Calculations on ordered Sn0.2Si0.4Ge0.4 [Cm] with HSE06 yield a calculated band gap of 0.8 eV.
Calculations on aluminum monoselenide (AlSe) [C2/m] with rev-vdW-DF2 yield a frequency of the lowest Γ-point optical mode (negative values denote imaginary frequencies) of 111.1 cm⁻¹.
Calculations on Au3Cu [Pm-3m] (-3% uniaxial strain along [111]) with HSE06 (remark: doubtful) yield a DOS within ~0.2 eV of E_F of 0.246 states/eV per atom, a mean carrier speed at the Fermi energy of 10.68 10⁵ m/s and a strain energy E_s of 4.130 meV atom⁻¹.
Calculations on Ta2Nb7 intermetallic [C2/m] (ε_biax = +1% in the (100) plane) with HSE12s yield a calculated band gap of 0.0 eV.
With r2SCAN, we obtain for Ni7Al intermetallic [I4/mmm] a frequency of the lowest Γ-point optical mode (negative values denote imaginary frequencies) of 155.0 cm⁻¹.
Calculations on ordered CdS0.2Te0.4Se0.4 [P1] with PET-OMAD-S (machine-learned potential) yield a ΔH_f of -0.5 eV atom⁻¹.
Calculations on ZnInAlSeTe3 [P1] with r2SCAN+SOC yield a ΔH_f of -0.6 eV atom⁻¹.
With MACE-MPA-0 (machine-learned potential), we obtain for Sr2AgAuCu2Si4 [C222] a speed of sound (shear waves, polycrystal) of 2.550 km s⁻¹ and a Debye temperature from elastic constants of 316.3 K.